Calculated properties

Formula, Space group, Method, Fermi-level density of states [per eV per atom]
AlFeMnSi, Pmmm, r2SCAN, 0.32
Pt3IrY2Ge4, P-4m2, r2SCAN, 0.44
Sn4In7Ba3, C2/m, r2SCAN, 0.37
AgRh2La2, P4/mbm, r2SCAN, 0.60